Task: estimate the r2SCAN result for orthorhombic perovskite SZO(010) surface (space group Pnma).
Answer: surface energy σ 1.25 J m-2

Q: What does r2SCAN give for Al6O11Sr2(031) surface (space group Pnnm) (remark: may be polar)?
A: The surface energy σ is 1.86 J m-2.

Q: What does r2SCAN give for Suzuki-type CdCl8Na6(100) surface?
A: The surface energy σ is 0.20 J m-2.

Task: estimate the r²SCAN+rVV10 result for FeGa2Mn(100) surface (space group P4/mmm).
Answer: surface energy σ 1.74 J m-2